DFT results

Within DFT-PBE, a neutral V_Cd center in rhombohedral Be₃CdS₂Te₂ (space group R3m) (32-atom supercell) is found to have a calculated widest gap near the Fermi level of 1.903 eV and a calculated gap between filled and empty levels of 0.000 eV.
Within DFT-HSE06, the cubic SnS₂ (001) surface (space group Fd-3m) (film thickness 5.2 Å) is found to have a calculated smallest direct gap of 2.339 eV. Experimentally, bulk SnS2 (CdI2 type, P-3m1) has a smallest direct gap of 2.88 eV (single crystal, forbidden direct transitions, optical absorption).
An As_O center (site 1 of 3) in orthorhombic Mg₃Zn₂O₅ (space group Immm) (doped with 10% arsenic) was studied in DFT-PBEsol, where its lattice constant a equals 3.148 Å, its lattice constant b equals 4.208 Å, its lattice constant c equals 16.60 Å, its mean distance from the doped site to its 6 nearest neighbours equals 2.599 Å and its change in volume per atom equals 15.66 %.
Within DFT-PBE, a Bi_Si center in hexagonal WSiC₂ (space group P6₃mc) (doped with 12.5% bismuth) is found to have a density of states within about 0.4 eV of the Fermi level of 0.366 states/eV per atom.